DFT results

DFT-r2SCAN run on a-InGaZnO (In:Ga:Zn = 10:1:1), In atom (bonded to 6 O at 2.09 to 2.30 Å), defect-free, quenched sample 3 (remark: such values missed their lab check, which had only other elements; a learned potential made the glass) finished: QCC C_Q for In-115 = 187 MHz, EFG asymmetry parameter η = 0.86
DFT-PBEsol run on monoclinic P21/c Hf0.5Zr0.5O2 with 6.25% Y substitution on the cation sublattice and, on the O sublattice, 1.56% charge-compensating plus 1.56% uncompensated vacancies, stress-free, one quasi-random Hf15Zr15Y2O62 cell (remark: not checked against measurements; only r2SCAN+rVV10 found the lowest electronic state) finished: mean strain-clamped static permittivity, electronic plus ionic = 20.2, direction-averaged optical permittivity = 5.43, smallest principal value of εr^S (static) = 18.4, intermediate principal static dielectric constant at constant strain = 20.5, largest principal low-frequency dielectric constant, clamped (fixed strain) = 21.7
HSE06 on r2SCAN geometries run on low-density non-crystalline InGaZnO4 (mass density 5.53 g/cm³), O atom (bonded to 2 Ga and 1 Zn; 3.79 Å from the defect) at interstitial H (charge +1; as a hydroxyl; nearest metals Zn at 2.5 Å, Ga at 2.5 Å, Zn at 2.5 Å, Ga at 2.7 Å and Zn at 3.0 Å) (remark: such values missed their lab check; a learned potential made the glass) finished: electric quadrupole coupling constant C_Q of the O-17 nucleus = 4.79 MHz
LAK on r2SCAN geometries run on amorphous In-Ga oxide (In:Ga = 3:1), In atom (bonded to 6 O at 2.06 to 2.45 Å), defect-free, quenched sample 2 (remark: such values missed their lab check, which had only other elements; a learned potential made the glass) finished: QCC C_Q for In-115 = -199 MHz
DFT-r2SCAN run on Ta substituting for Ru at the Σ3 (112)[1-10] symmetric tilt grain boundary in CsCl-type RuAl, one solute atom per 0.87 nm² (remark: not checked against measurements; the host has moments that may be an artifact) finished: solute binding energy at the most stable site relative to a substitutional site in bulk RuAl, negative if bound = -0.72 eV
rev-vdW-DF2//r2SCAN+rVV10 run on otherwise clean Si(001)-2×1, reaction SiH2Cl* → SiHCl* + H* (decomposition of an adsorbed fragment; the group's H moves to a surface Si atom that is bonded to its site, and its Si atom bonds to a surface Si atom that is bonded to its site) at neighbouring atoms of two dimers in one row (Si-SiH2Cl and Si-Cl), 2.36 nm² cell (remark: not checked against measurements; a bare dimer is flat rather than buckled in some state; a structure isn't fully relaxed; its electronic state is in doubt) finished: energy of reaction to the product, lowest-energy site found = -0.75 eV
DFT-r2SCAN run on amorphous indium zinc oxide with an atomic In:Zn ratio of 1:3, O atom (bonded to 1 In and 3 Zn; 3.67 Å from the defect) at an O vacancy (charge +2; the missing O was bonded to 4 In; nearest metals In at 2.2 Å, In at 2.5 Å, In at 2.6 Å, In at 2.6 Å and Zn at 2.9 Å) (remark: not checked against measurements; a learned potential made the glass; without the cell's charged background, about 0.2 eV higher per unit of positive charge; with the core hole its sign may differ) finished: initial-state ΔBE(O 1s) vs. the O mean in the defect-free film = -0.53 eV, initial-state chemical shift of the O 1s XPS binding energy from the same atom's defect-free value = -0.01 eV
ωB97X-D3(BJ) run on gaseous TiF(OH)⁺, doublet, cation of: fluoro(hydroxo)titanium finished: net Hirshfeld charge on the Ti atom = 1.24 e, net Hirshfeld charge on the F atom = -0.19 e, q_Hirshfeld(OH) = -0.04 e, Hirshfeld spin population on the Ti atom = 1.00, Hirshfeld spin population on the F atom = 0.00, integrated spin density on the OH ligand (Hirshfeld partitioning) = -0.01
DFT-r2SCAN run on a-InGaZnO (In:Ga:Zn = 1:3:6), O atom (bonded to 1 In, 1 Ga and 1 Zn; 3.88 Å from the defect) at an O vacancy (charge +2; the missing O was bonded to 2 In, 1 Ga and 1 Zn; nearest metals In at 2.0 Å, Zn at 2.2 Å, Ga at 2.3 Å, In at 2.7 Å and Zn at 3.3 Å) (remark: not checked against measurements; a learned potential made the glass; includes a lasting rearrangement of the glass; without the cell's charged background, about 0.2 eV higher per unit of positive charge; with the core hole its sign may differ) finished: initial-state ΔBE(O 1s) vs. the O mean in the defect-free film = -0.16 eV, initial-state chemical shift of the O 1s XPS binding energy from the same atom's defect-free value = 0.14 eV
rev-vdW-DF2 run on CH2CNHCH2* on Ru(0001) finished: closest C(ads)–Ru(surf) contact = 2.04 Å, closest N(ads)–Ru(surf) contact = 2.17 Å, max. C-H bond length (adsorbate) = 1.10 Å, intramolecular C–C bond length of the adsorbed species = 1.43 Å, max. C-N bond length (adsorbate) = 1.48 Å, N-H bond length of the adsorbed species = 1.03 Å
DFT-r2SCAN run on the Σ29 (520)[001] symmetric tilt grain boundary in fcc Rh finished: radius of the largest empty sphere, measured to the nearest atom center = 2.16 Å
DFT-r2SCAN run on an extra Mg atom in phosphosilicate glass with one P to eight Si, charge 0, mean over cells' lowest sites (remark: this method missed its lab check; the glass is a bond-switching model) finished: minimum interatomic distance to Mg = 1.89 Å
B2GP-PLYP-D3(BJ)//ωB97X-D3(BJ) run on gaseous SnH2(NCMe), name: (acetonitrile)dihydridotin (remark: not checked against measurements) finished: first vertical ionization energy = 7.53 eV, adiabatic ionisation energy = 7.02 eV, adiabatic EA (anion relaxes to weakly associated fragments) = 0.96 eV, vertical detachment energy of the anion (weakly bound fragments) = 1.55 eV
DLPNO-CCSD(T)/CBS//B3LYP-D4 plus ωB97M-V/SMD solvation run on Ge–H bond cleavage in Ge(OH)3-H by F⁻ in aqueous solution, 3 further explicit waters, etchant at 1 mol/L, associative path (remark: this method missed its lab check; the change with temperature is unreliable; ωB97M-V's barriers for Ge and SiGe are far above those from measured etch rates) finished: log10 k (Eyring, per bond, k in s⁻¹, 80 °C, 1 M etchant) = -12.6
ωB97M-V//r2SCAN+rVV10 run on α-AlF3(01-12) decorated with a single added AlF3 unit, ligand transfer F* + HBr → Br* + HF, which hands Br to the added Al atom (originally bonded to 5 F), 1.92 nm² cell (remark: not checked against measurements) finished: E_ads before reaction (negative = bound) = -0.84 eV, ΔE (separated reactants → separated products) = 0.32 eV, reaction energy before product desorption, relative to the separated reactants = 0.09 eV, energy of the desorbed gaseous product relative to its adsorbed state = 0.22 eV
transition-state theory on ωB97M-V//r2SCAN+rVV10 run on dehydrated amorphous SiO2 with 1.4 free OH groups per nm² and strained, exposed Si atoms, SiCl4 adsorbed, 1.45 nm² cell, gas at 10 Pa (remark: not checked against measurements; one patch of a glass that a learned potential made; the slab has a lower form) finished: base-10 logarithm of the equilibrium fractional coverage of the intact adsorbate at 250 °C, without reactions = -6.8